Calculated properties

Formula, Space group, System, Theory, Conduction-band density of states mass from G₀W₀ [m0]
trigonal SrC2, P3_121, "start: r²SCAN, carriers: electrons", "G₀W₀@r2SCAN, with spin-orbit coupling where it matters, at 300 K", 1.33
2H-SnS2, P-3m1, "start: r²SCAN, carriers: electrons", "G₀W₀@r2SCAN, with spin-orbit coupling where it matters, at 300 K", 1.73
monoclinic ZrLu2CaTe6, C2/m, "start: r²SCAN, carriers: electrons", "G₀W₀@r2SCAN, with spin-orbit coupling where it matters, at 300 K", 1.05